{"formula": "the gas-phase dissociation iPrOH → (CH3)2COH + H", "case": "parent molecule: isopropanol", "xc": "r2SCAN-D4//ωB97X-D3(BJ)", "remark": "not checked against measurements", "bond dissociation energy at 0 K [eV]": 3.69}
{"formula": "SiHF₂–SiH₃ molecule in water", "case": "before any attack on the bond shown by the dash", "xc": "ωB97M-V/SMD//B3LYP-D4", "Si-Si Wiberg bond order (bond to the leaving group)": 0.95, "intrinsic atomic orbital charge on the central Si [e]": 1.35, "intrinsic atomic orbital charge on the leaving Si [e]": 0.35, "HOMO energy [eV]": -10.514, "LUMO energy (may be a diffuse state) [eV]": 1.002}
{"formula": "amorphous oxide with a metal composition of In:Ga:Zn = 2:1:1", "case": "Ga atom (bonded to 4 O; 3.46 Å from the defect) at an O vacancy (charge +2; the missing O was bonded to 2 In and 1 Ga; nearest metals In at 2.3 Å, Ga at 2.4 Å, In at 2.4 Å, In at 2.7 Å and Ga at 3.5 Å)", "xc": "HSE06 on r2SCAN geometries", "remark": "such values missed their lab check; a learned potential made the glass; includes a lasting rearrangement of the glass", "quadrupole coupling C_Q of ⁷¹Ga [MHz]": 18.5}
{"formula": "amorphous oxide with a metal composition of In:Ga:Zn = 4:1:1", "case": "O atom (bonded to 3 In and 1 Ga at 1.95 to 2.31 Å), defect-free, quenched sample 2", "xc": "LAK on r2SCAN geometries", "remark": "such values missed their lab check; a learned potential made the glass", "quadrupole coupling C_Q of ¹⁷O [MHz]": -1.79}
{"formula": "gaseous Ga(NHMe)3", "case": "name: tris(methylamido)gallium", "xc": "ωB97M-V//ωB97X-D3(BJ)", "remark": "the ion is at best metastable", "Ga 4p share of the extra electron's orbital in the relaxed anion [%]": 36, "N 2p share of the extra electron's orbital in the relaxed anion [%]": 22, "Ga 4s share of the extra electron's orbital in the relaxed anion [%]": 20, "H 1s share of the extra electron's orbital in the relaxed anion [%]": 4, "share of the extra electron's orbital in the relaxed anion that lies outside the free atoms' occupied shells [%]": 13, "root-mean-square radius of the extra electron's orbital in the relaxed anion [Å]": 2.4}
{"formula": "ZrCl4 adsorbed on amorphous SiO2 with 4.1 F per nm²", "case": "coverage 0.69 per nm², intact", "xc": "HSE06-D3//r2SCAN+rVV10", "remark": "not checked against measurements; one small patch, and a learned potential made the glass; the surface is metastable, as it has a lower form", "adsorption energy (negative if bound) [eV]": -0.77}
{"formula": "Ge(111), with one H on each top Ge atom", "case": "band of the Ge-H stretch of GeH bonded to three Ge (one mode per cell) at the reacting site before the step Ge-H* + HfCl4 → Ge-HfCl3* + HCl, 1.2 nm² cell", "xc": "rev-vdW-DF2", "mean length of the stretching bonds [Å]": 1.560}
{"formula": "HfZrO4", "sg": "Pc", "case": "Cu on Hf's site, net spin 4 μB at charge +1 and 3 μB at charge 0", "xc": "HSE06", "remark": "one charge is never the lowest (negative U); the same atoms are lower as another defect; the spin is unsure; the host also self-traps holes; such energies were too low in their lab check", "vertical photoionization energy (hole release from charge +1) [eV]": 1.43}
{"formula": "H interstitial in amorphous Ga-Zn-O (Ga:Zn = 2:1)", "case": "168-atom sample no. 2", "xc": "HISS + transition-state theory with r2SCAN prefactors", "remark": "a learned potential made the glass; the activation energy is too high, to judge by measurements", "log10 of the defect's diffusivity in cm²/s (at 100 °C, Fermi level at the conduction band minimum, with trapping at charge -1)": -24.7, "log10 of the defect's diffusivity in cm²/s (at 200 °C, Fermi level at the conduction band minimum, with trapping at charge -1)": -19.8, "log10 of the defect's diffusivity in cm²/s (at 300 °C, Fermi level at the conduction band minimum, with trapping at charge -1)": -16.5, "log10 of the defect's diffusivity in cm²/s (at 400 °C, Fermi level at the conduction band minimum, with trapping at charge -1)": -14.3}
{"formula": "AlMe3 adsorbed on Si(100)-(2×1), with one OH and one H on each dimer, and every OH on the same side of the row", "case": "coverage 0.85 per nm², reacted: split into AlC2H7O (with OH from the surface, on O) and CH3 (on Si), 1 Al-C bond opened", "xc": "HSE06-D3//r2SCAN+rVV10", "remark": "not checked against measurements; counts from the monomer, though the vapour can be largely dimers; other products may be lower", "reactive adsorption energy from the gas (negative if exothermic) [eV]": -1.95}
{"formula": "the transition state of the gas-phase ligand exchange NbH3Cp2 + SiH3N(CH3)2 → NbH2(N(CH3)2)Cp2 + SiH4", "case": "singlet path", "xc": "ωB97X-D3(BJ)", "Nb-H distance (breaking bond) [Å]": 2.30, "Nb-H Mayer bond order (breaking bond)": 0.25, "Si-N distance (breaking bond) [Å]": 1.98, "Si-N Mayer bond order (breaking bond)": 0.52, "Nb-N distance (forming bond) [Å]": 2.43, "Nb-N Mayer bond order (forming bond)": 0.43}
{"formula": "CH₃CH₂CH₂CH₃ adsorbed on the N/Ti-terminated TiN(100) surface", "xc": "detailed balance with unit sticking on rev-vdW-DF2", "remark": "this method missed its lab check on binding energies", "log10 of the desorption rate constant in s⁻¹ (200 °C)": 11.5, "log10 of the desorption rate constant in s⁻¹ (300 °C)": 12.2, "log10 of the desorption rate constant in s⁻¹ (400 °C)": 12.6}